We ran LDA on trigonal TiZrSe4 (P-3m1) and found that its D(E) averaged from about 0.4 eV below to about 0.4 eV above E_F is 0.287 states/eV per atom, its Hill shear modulus is 27.67 GPa, its VRH Young's modulus is 67.60 GPa, its C11 is 117.2 GPa, its C12 is 25.21 GPa and its C13 is 14.28 GPa.
We ran PBE on tetragonal Ru2LaKO6 (P4/mmm) and found that its D(E) averaged from about 0.4 eV below to about 0.4 eV above E_F is 0.631 states/eV per atom and its spin polarization ratio near the Fermi energy is 3.93 %.
We ran PBEsol on tetragonal AlCuPt2 (P4/mmm) and found that its D(E) averaged from about 0.4 eV below to about 0.4 eV above E_F is 0.199 states/eV per atom.
We ran PBEsol on Th2P2SeS (P4mm) (1 + 1 superlattice) (remark: doubtful: the cells may differ in a second way, such as a distortion that only some of them made, so their differences needn't come from the stated change) and found that its D(E) averaged from about 0.4 eV below to about 0.4 eV above E_F is 0.332 states/eV per atom.
We ran PBE on orthorhombic PdPtGe2 (Pmn21) and found that its D(E) averaged from about 0.4 eV below to about 0.4 eV above E_F is 0.294 states/eV per atom.
When monoclinic PtPdGeSi (P21) ((2,2) superlattice) is calculated with PBEsol, the D(E) averaged from about 0.4 eV below to about 0.4 eV above E_F is 0.302 states/eV per atom.
We ran PBEsol on hexagonal MoCrW2N4 (P-6m2) ((2,2) superlattice) and found that its D(E) averaged from about 0.4 eV below to about 0.4 eV above E_F is 0.488 states/eV per atom.
We ran PBEsol on hexagonal Co3SiGe (P-6m2) ((1,1) superlattice) and found that its D(E) averaged from about 0.4 eV below to about 0.4 eV above E_F is 0.996 states/eV per atom, its spin polarization ratio near the Fermi energy is -34.20 % and its largest atomic spin magnetic moment is 0.752 μB.
We ran PBE on hexagonal strontium digermanide (SrGe2) (P6/mmm) and found that its D(E) averaged from about 0.4 eV below to about 0.4 eV above E_F is 0.434 states/eV per atom.
We ran r2SCAN on cubic In2NaSr (Fm-3m) and found that its D(E) averaged from about 0.4 eV below to about 0.4 eV above E_F is 0.455 states/eV per atom.
When trigonal TiZrSe2S2 (P3m1) ((4,4) superlattice) is calculated with PBE+D3(BJ), the D(E) averaged from about 0.4 eV below to about 0.4 eV above E_F is 0.237 states/eV per atom, the Hill shear modulus is 28.86 GPa, the VRH Young's modulus is 69.49 GPa and the Poisson's ratio (Voigt–Reuss–Hill average) is 0.204.
We ran PBE on trigonal FeCrCN (P3m1) ((1,1) superlattice) and found that its D(E) averaged from about 0.4 eV below to about 0.4 eV above E_F is 0.763 states/eV per atom and its spin polarization ratio near the Fermi energy is -8.25 %.
We ran PBE on trigonal NiPtCo (P3m1) and found that its D(E) averaged from about 0.4 eV below to about 0.4 eV above E_F is 1.150 states/eV per atom, its spin polarization ratio near the Fermi energy is -63.33 % and its largest atomic spin magnetic moment is 1.831 μB.
We ran rev-vdW-DF2 on orthorhombic TiZrGe2 (Amm2) and found that its D(E) averaged from about 0.4 eV below to about 0.4 eV above E_F is 0.533 states/eV per atom.
We ran rev-vdW-DF2 on hexagonal AuLuGe (P63mc) and found that its D(E) averaged from about 0.4 eV below to about 0.4 eV above E_F is 0.174 states/eV per atom.
We ran vdW-DF-cx on SnPbSSe (P3m1) (3 + 3 superlattice) and found that its D(E) averaged from about 0.4 eV below to about 0.4 eV above E_F is 0.094 states/eV per atom.